1. SiO2(101) surface (α-cristobalite) bearing 4.9 OH/nm² as single silanols, reaction O-TaCl4* + ZnEt2 → O-TaEtCl3* + ZnEtCl (ligand swap with a co-reactant; following O-H* + TaCl5 → O-TaCl4* + HCl; the grafted Ta is bonded to one O and one OH of the surface), 1.63 nm² slab cell: HSE06-D3(BJ)//r²SCAN+rVV10 (remark: not checked against measurements) adsorption energy before reaction (negative if bound) -0.71 eV, reaction energy (from the separated reactants to the separated products) -0.32 eV, reaction energy (from the separated reactants to the separated products, at the best site found) -0.41 eV, reaction energy (from the separated reactants to the adsorbed products, before desorption) -1.11 eV, desorption energy of the gaseous product 0.79 eV
2. Si(100)-2×1 with the dangling bond of every dimer atom saturated by one F, etch step Cl2(g) → Cl (on a further Si) + Cl (on a further Si), with the surface's Si-Si parted (the first reaction of Cl2 near the Si-Si back bond of (*Si)SiF3; once the site has reacted with 2 F2), periodic slab with a lateral area of 1.18 nm²: HSE06-D3(BJ)//r²SCAN+rVV10 (remark: not checked against measurements) adsorption energy before reaction (negative if bound) -0.23 eV, reaction energy (from the separated reactants to the product) -3.61 eV